Computed values

We ran ωB97M-V//r²SCAN+rVV10 on the reaction OMe* + SiMe3(NMe2) → NMe2* + SiMe3(OMe) (SiMe3(NMe2) = (dimethylamino)trimethylsilane) on α-cristobalite SiO2(101) with 4.9 OCH3 per nm² (1.63 nm² cell) (remark: r2SCAN+rVV10 missed its lab check on barriers) and found that its TS energy relative to separated reactants is 1.09 eV.
When the reaction [C6H4N3]* + Ru(tmm)(CO)3 → [C6H4N3]Ru(tmm)(CO)2* + CO (Ru(tmm)(CO)3 = tricarbonyl(trimethylenemethane)ruthenium) at a full inhibitor layer of benzotriazole (bound by benzotriazole + NH2* → C6H4N3* + NH3; 3.4 per nm²), less one molecule per cell, on amorphous Si3N4 with surface densities of 4.3 NH2 and 4.3 NH per nm² (A = 1.16 nm² per cell) is calculated with optB88-vdW//r²SCAN+rVV10 (remark: not checked against measurements; from a constrained structure, not a true saddle; its edge-sharing tetrahedra may be unusually reactive; one patch of a glass that a learned potential made; the slab has a lower form), the TS energy relative to separated reactants is 0.93 eV and the reaction barrier from the adsorbed state is 1.87 eV.